Calculated properties

When a Ga atom (bonded to 4 O; 3.76 Å from the defect) at an O vacancy with two H 2.7 and 4.2 Å away (charge +2; as one H on metal and a hydroxyl; the missing O was bonded to 3 Ga; the metals nearest to the vacant site are Ga at 2.0 Å, Ga at 2.1 Å, Ga at 2.4 Å, Ga at 2.8 Å and Ga at 3.4 Å) in amorphous gallium zinc oxide with an atomic Ga:Zn ratio of 5:1 is calculated with r²SCAN (remark: not checked against measurements; a learned potential made the glass; without the cell's charged background, about 0.2 eV higher per unit of positive charge; with the core hole its sign may differ), the initial-state Ga 1s core-level shift (CLS) from the mean Ga binding energy in the defect-free film is 0.07 eV and the initial-state chemical shift of the Ga 1s XPS binding energy from the same atom's defect-free value is 0.27 eV.

When a Ga atom (bonded to 4 O; to 5 O without the defect; 3.79 Å from the defect) at an O vacancy holding one H (charge -1; as H on metal; the missing O was bonded to 1 In, 1 Ga and 2 Zn; nearest metals Zn at 1.8 Å, Zn at 1.9 Å, Ga at 2.1 Å, In at 2.4 Å and In at 3.4 Å) in amorphous mixed oxide of indium, gallium and zinc in the atomic proportions 2:3:1 is calculated with r²SCAN (remark: not checked against measurements; a learned potential made the glass; metals trap two of the electrons, and in HSE06 such forms are almost never as stable as charge +1; without the cell's charged background, about 0.2 eV higher per unit of positive charge; with the core hole its sign may differ), the initial-state Ga 1s core-level shift (CLS) from the mean Ga binding energy in the defect-free film is -0.10 eV and the initial-state chemical shift of the Ga 1s XPS binding energy from the same atom's defect-free value is -0.13 eV.

When a Ga atom (bonded to 5 O; 3.02 Å from the defect) at interstitial H (charge +1; as a hydroxyl; nearest metals Ga at 2.2 Å, Ga at 2.5 Å, In at 2.6 Å, Ga at 2.8 Å and Ga at 3.0 Å) in amorphous indium gallium oxide with an atomic In:Ga ratio of 1:5 is calculated with r²SCAN (remark: not checked against measurements; a learned potential made the glass; without the cell's charged background, about 0.2 eV higher per unit of positive charge; with the core hole its sign may differ), the initial-state Ga 1s core-level shift (CLS) from the mean Ga binding energy in the defect-free film is -0.07 eV and the initial-state chemical shift of the Ga 1s XPS binding energy from the same atom's defect-free value is 0.17 eV.

When a Ga atom (bonded to 4 O; 3.70 Å from the defect) at an O vacancy holding one H (charge +1; as H on metal; the missing O was bonded to 3 Ga; nearest metals Ga at 1.8 Å, Ga at 2.2 Å, Ga at 2.3 Å, Ga at 3.1 Å and Ga at 3.6 Å) in amorphous Ga2O3 is calculated with r²SCAN (remark: not checked against measurements; a learned potential made the glass; without the cell's charged background, about 0.2 eV higher per unit of positive charge; with the core hole its sign may differ), the initial-state Ga 1s core-level shift (CLS) from the mean Ga binding energy in the defect-free film is 0.25 eV and the initial-state chemical shift of the Ga 1s XPS binding energy from the same atom's defect-free value is 0.12 eV.